Computed values

Crystal  System  Theory  Remark  Correlation energy U [eV]
O interstitial in low-density amorphous InGaZnO$_{4}$ (5.24 g/cm³)  at a site where it rests at charge 0 as a peroxide ion, with O bonded to Ga at 1.87 Å, Zn at 2.11 Å, and O bonded to Ga at 1.91 Å, In at 2.54 Å  DD-PBE0  a learned potential made the glass; not checked against measurements, and a related check on crystals missed; a single hole may be bound too weakly; one site in one model; a lower form of another sort isn't counted  -0.94